formula & system & theory & remark & ⁸⁹Y principal hyperfine coupling constant (smallest in magnitude) [MHz] & intermediate-magnitude principal value of the ⁸⁹Y hyperfine tensor [MHz] & ⁸⁹Y principal hyperfine coupling constant (largest in magnitude) [MHz] \\
\hline
C-type yttrium sesquioxide & (Ge_{Y} + O_{i}) complex, charge +2, spin 1/2, on the Y site with 6 O at a mean 2.28 Å, about C1 symmetry, nucleus: Y with 7 O at 2.23 to 2.54 Å, 2.26 Å from the atom with the most spin & HSE06 & the isotropic part lacks core polarization & 5.44 & 5.56 & 6.13 \\